DFT results

| Formula | Theory | Remark | Result |
|---|---|---|---|
| single Ru atom adsorbed on a pseudomorphic Ag bilayer on Pt(111) | DFT-PBEsol | the added element's arrangement is assumed | shortest distance to an Ag atom at the most stable adsorption site 2.57 Å; adsorption height at the most stable site, measured from the clean surface's topmost atom 1.94 Å; net Bader charge at the lowest-energy adsorption site 0.13 e; Hirshfeld spin moment (absolute value) of the adsorbed atom at its global-minimum adsorption site 2.45 μB |
| F monomer on Ag(110) | r2SCAN+rVV10 | - | nearest-neighbor Ag distance at the saddle point of the minimum-barrier hop 2.35 Å; perpendicular height at the transition state for the most favourable hop, referenced to the clean surface's highest atom 0.91 Å; net atomic charge from Bader analysis at the saddle of the easiest hop -0.75 e; adatom local spin magnetic moment, magnitude, by Hirshfeld analysis at the saddle of the minimum-barrier hop 0.00 μB |